TiMo (space group Cmmm), (010)-oriented surface, 4.6 Å thin film by EAM (force field) -> surface energy per unit area 1.76 J/m2
V3CrO4Br4, sheet by PBE (remark: doubtful) -> total magnetic moment per atom 0.75 μB/atom
LiRuGa₂ (space group Fm3̄m), (110)-oriented surface, 6.4 Å thin film by PBEsol (remark: doubtful: it includes the strain energy of another functional's geometry) -> surface energy per unit area 1.25 J/m2
ordered AlP₀.₂₅As₀.₇₅ (space group Cm), (010)-oriented surface, 8.0 Å thin film by PBE -> valence band maximum below the vacuum level 5.45 eV
calcite-type ferric borate (space group R3̄c), neutral O self-interstitial (Oᵢ), 40-atom supercell, referenced to the pure elements by PBEsol -> defect formation energy 2.75 eV
ordered In₀.₂Ga₀.₄Al₀.₄As (space group R3m) by PET-MAD-S 1.6 (machine-learned potential) -> bulk elastic modulus 63 GPa
ordered Ga₁.₅Al₀.₅NAs (space group P3m1), neutral missing As atom (v_As) (next to 3 Al and 1 Ga), periodic cell with 32 atoms by PBE (remark: doubtful) -> near-Fermi-level density of states (DOS, window half-width ≈ 0.4 eV) 0.181 states/eV per atom
ordered ZnS₀.₅Se₀.₅ (space group R3m), (112̄0)-oriented surface, 5.9 Å thin film by LDA -> surface energy per unit area 0.70 J/m2
Zr2SiGe (space group Pmn21), (100) surface, 7.6 Å film by r²SCAN+D3(BJ) -> vacuum work function 3.54 eV
ordered PdGe₀.₂₅Si₀.₇₅ (space group R3), Sn atom occupying a Ge lattice site (Sn_Ge), site fraction 1/4 by r2SCAN -> near-Fermi-level density of states (DOS, window half-width ≈ 0.4 eV) 0.353 states/eV per atom
Ba₂TiRuO₆ (space group P4/mmm) by PBE -> volume per atom 13.1 Å³ per atom
zinc-blende AlP (space group F-43m) by PBEsol -> bulk elastic modulus 87 GPa; vs experimental value: bulk modulus = 95 GPa